First-principles data

1. Hf3InN (Cmcm): r2SCANh magnetic moment 0.00 μB/atom